First-principles data

formula & space group & case & theory & remark & result \\
\hline
tetragonal Cs$_2$VF$_4$ (100) & I4/mmm, no. 139 & 4.2-Å-thick slab & DFT-HSE06 & not the ground state & surface energy per unit area 0.3 J/m² \\
orthorhombic CuFe$_2$S$_3$ (010) & Pnma, no. 62 & 14.4-Å-thick slab & DFT-HSE06 & doubtful: it includes the strain energy of another functional's geometry & surface energy per unit area 0.1 J/m² \\
orthorhombic TiPdSi & Pnma, no. 62 & substitutional platinum on the palladium site, 1 out of 8 & AM05 & - & calculated E$_{LUMO}$ − E$_{HOMO}$ 0.000 eV \\
tetragonal TaRhAl$_2$ (110) & P4/mmm, no. 123 & 12.4-Å-thick slab & DFT-HSE06 & - & workfunction 4.4 eV \\
tetragonal Sc$_2$InN$_3$ & P4/nmm, no. 129 & - & SCAN+rVV10 & - & calculated widest band gap in the vicinity of the Fermi level 0.594 eV; calculated E$_{LUMO}$ − E$_{HOMO}$ 0.594 eV \\
FePd3 & I4/mmm & (100) surface, 5.8 Å film & DFT-PBEsol & - & workfunction 4.8 eV \\
triclinic Sn$_2$Pt$_2$SSe$_7$ & P1, no. 1 & neutral sulfur-on-tin antisite defect, supercell size: 36 atoms & TPSS & - & calculated widest band gap in the vicinity of the Fermi level 0.606 eV; calculated E$_{LUMO}$ − E$_{HOMO}$ 0.606 eV \\
monoclinic La$_2$ScZrAs$_4$ & P2/m, no. 10 & neutral vacancy on the lanthanum sublattice (site 1 of 2), supercell size: 32 atoms & DFT-r2SCAN & - & DOS within ~0.4 eV of E$_F$ 0.166 states/eV per atom \\
tetragonal CoAl$_5$ & I4/mcm, no. 140 & neutral vacancy on the aluminum sublattice (9-fold site), supercell size: 24 atoms & AM05 & - & DOS within ~0.4 eV of E$_F$ 0.360 states/eV per atom \\
tetragonal Hf$_3$Zn$_2$ (101) & P4/mmm, no. 123 & 6.3-Å-thick slab & HISS & doubtful: it includes the strain energy of another functional's geometry & surface energy per unit area 2.1 J/m² \\
TiNbV & P4/nmm & (110) surface, 6.7 Å film & r2SCAN+rVV10 & - & calculated band gap 0.0 eV \\
YRu2Ga2B & P4/mmm & Co substituting for Ru, 1 in 8 & DFT-r2SCAN & - & energy of substitution 0.7 eV \\